First-principles data

We ran DFT-r2SCAN on Ga1 Mo1 N5 Zr2 (space group P1) and found that its calculated density is 6.29 g/cm3, its decomposition energy (negative if stable) is 31 meV per atom and its N(EF) is 0.07 per eV per atom.
When a (100)-oriented Co1 Pd2 Ti1 surface (space group P4/mmm) is calculated with DFT-PBEsol, the surface energy per unit area is 2.4 J/m^2.
When LiAl(SO3)2·10H2O (space group P1) is calculated with r2SCAN+rVV10, the mean atomic volume is 8 Å³/atom.
When Ba1 Cu1 F7 In1 (space group C2/c) is calculated with r2SCAN+U, the computed bandgap energy is 3.5 eV.
We ran DFT-r2SCAN on Au1 Mg3 (space group Pm-3n) and found that its ΔEf is -0.3 eV/atom.
We ran DFT-r2SCAN on Ge1 Lu1 V1 (space group I4/mmm) and found that its highest magnetic moment on any atom is 1.99 μB, its magnetization is 0.00 T, its abs(P(EF)) is 0.00 % and its energy by which FM order is favored over the best competing order is -217 meV per magnetic atom.
We ran DFT-r2SCAN on B1 In9 (space group P6_3/mmc) and found that its ΔEf is 0.1 eV/atom.
When the (01-11) surface of Cd2PbAs2 (space group P-3m1) is calculated with r2SCAN+rVV10, the surface energy per unit area is 0.5 J/m^2.